Computed values

Pt(001) contact on GaAs(001) with As replaced by S at the interface, sheet concentration of 1.56×10¹⁴ atoms/cm²; DFT (r2SCAN) (remark: the reference site may not be converged; an idealized interface; this method failed its lab check on Si and Ge); E_seg (relative to bulk GaAs) -1.18 eV
Ga in place of Ge or Si at the interface of Ge on Si(110), 0.8×10¹⁴ per cm²; DFT (r2SCAN); interface segregation energy E_seg with respect to bulk Si -0.42 eV; interface segregation energy E_seg with respect to bulk Ge 0.04 eV
interstitial Cu at the In0.25Ga0.75N/GaN(0001) interface, sheet concentration of 2.85×10¹⁴ atoms/cm²; DFT (r2SCAN); E_seg (relative to bulk GaN) -0.47 eV; E_seg (relative to bulk In0.25Ga0.75N) 0.03 eV; solute energy within In0.25Ga0.75N referenced to that within GaN -0.50 eV
Er_Ti substitutional defect at the Si0.5Ge0.5(001)/C49-TiSi2(010) interface, sheet concentration of 1.62×10¹⁴ atoms/cm²; hybrid DFT (HSE06) (remark: an idealized interface; the same calculation in r2SCAN failed its lab check); segregation energy from bulk C49-TiSi2 -1.10 eV
interstitial lithium at the interface of germanium grown on (111)-oriented silicon, sheet concentration of 1.95×10¹⁴ atoms/cm²; DFT (r2SCAN); interface segregation energy E_seg with respect to bulk Si 0.05 eV; interface segregation energy E_seg with respect to bulk Ge -0.10 eV; partition energy ΔE_part (in Ge relative to in Si) 0.15 eV
Be-on-Al or Be-on-In substitutional defect at the interface of In0.5Al0.5As on (001) InP, sheet concentration of 1.43×10¹⁴ atoms/cm²; DFT (r2SCAN); E_seg (relative to bulk InP) -0.12 eV; E_seg (relative to bulk In0.5Al0.5As) -0.03 eV; solute energy within In0.5Al0.5As referenced to that within InP -0.09 eV
H as an interstitial at the interface of In0.25Ga0.75N on GaN(0001), 0.95×10¹⁴ per cm²; DFT (r2SCAN); E_seg (relative to bulk GaN) -0.60 eV; E_seg (relative to bulk In0.25Ga0.75N) -0.08 eV
Cd_Al, Cd_Ga or Cd_In at the In0.5Al0.5As/In0.5Ga0.5As(001) interface, sheet concentration of 1.44×10¹⁴ atoms/cm²; DFT (r2SCAN); E_seg (relative to bulk In0.5Ga0.5As) 0.02 eV; E_seg (relative to bulk In0.5Al0.5As) -0.11 eV; solute energy within In0.5Al0.5As referenced to that within In0.5Ga0.5As 0.14 eV
substitutional P at the SiO2/Si(111) interface, Si site, graded interface model, sheet concentration of 1.95×10¹⁴ atoms/cm²; DFT (r2SCAN) (remark: a nearly equal site gives another shift; an idealized interface; this method failed its lab check); interface segregation energy E_seg with respect to bulk Si -0.08 eV
Pb substituting for Ge or Si at the Si0.75Ge0.25/Si(110) heterointerface, sheet concentration of 1.19×10¹⁴ atoms/cm²; DFT (r2SCAN) (remark: the alloy is an ordered stand-in); interface segregation energy E_seg with respect to bulk Si -0.02 eV; E_seg (relative to bulk Si0.75Ge0.25) -0.03 eV; energy to move the dopant from the silicon interior to the Si0.75Ge0.25 interior 0.01 eV; band offset shift (Si0.75Ge0.25 − Si) 0.00 eV
Cl as an interstitial at the interface of NiSi(001) on Si(001), 1.12×10¹⁴ per cm²; hybrid DFT (HSE06) (remark: another sort of site lies lower; the contact is strongly strained; an idealized interface; the same calculation in r2SCAN failed its lab check); interface segregation energy E_seg with respect to bulk Si -2.90 eV; E_seg (relative to bulk NiSi) -5.09 eV; energy to move the dopant from the silicon interior to the NiSi interior 2.19 eV
P in place of Ge at the interface of NiGe(101) on Ge(111), 1.79×10¹⁴ per cm²; DFT (r2SCAN) (remark: the reference site may not be converged; an idealized interface; this method failed its lab check); interface segregation energy E_seg with respect to bulk Ge -1.28 eV; E_seg (relative to bulk NiGe) -0.10 eV; energy to move the dopant from the germanium interior to the NiGe interior -1.18 eV
Pt-for-Ni substitution at the NiSi/Si interface, NiSi(100) ∥ Si(111), sheet concentration of 0.65×10¹⁴ atoms/cm²; DFT (r2SCAN) (remark: the contact is strongly strained; an idealized interface; this method failed its lab check); E_seg (relative to bulk NiSi) -0.68 eV
N_C at the Ti3SiC2(0001)/4H-SiC(0001) interface, sheet concentration of 0.76×10¹⁴ atoms/cm²; DFT (r2SCAN) (remark: the reference site may not be converged; an idealized interface; this method failed its lab check on Si and Ge); E_seg (bulk 4H-SiC → interface) -1.92 eV; E_seg (relative to bulk Ti3SiC2) -0.06 eV
Be-on-Al or Be-on-Ga substitutional defect at the interface of Al0.25Ga0.75As on (001) GaAs, sheet concentration of 0.78×10¹⁴ atoms/cm²; DFT (r2SCAN); E_seg (relative to bulk GaAs) 0.03 eV; E_seg (relative to bulk Al0.25Ga0.75As) -0.05 eV
substitutional In at the SiO2/Si(111) interface, Si site, graded interface model, sheet concentration of 0.49×10¹⁴ atoms/cm²; DFT (r2SCAN) (remark: an idealized interface; this method failed its lab check); interface segregation energy E_seg with respect to bulk Si -0.07 eV; ΔV_dopant (electron energy, SiO2 − Si) 0.06 eV